DFT results

Formula	Symmetry	System	Method	μ(Au) [Bohr magnetons]
cubic Ni	Fm3̄m	gold as a solute on the (111) face, unreconstructed, with the B step (close-packed, with a triangular microfacet), on the vicinal (332) surface with terraces 11.3 Å wide, one Au per 7.3 Å of step, with Au in place of a step-edge Ni atom	r2SCAN+rVV10 on rescaled PBEsol geometries	0.0